Simulation summary

crystal  case  functional  remark  energy relative to 0.667 rutile TiO2 + 0.167 corundum Al2O3 [meV per formula unit]
rutile TiO$_2$ supercell (12 formula units) containing 2 oxygen vacancies and 4 Al substituting for Ti  relaxed to zero stress, lowest-energy configuration sampled  PBEsol  not checked against measurements  255.1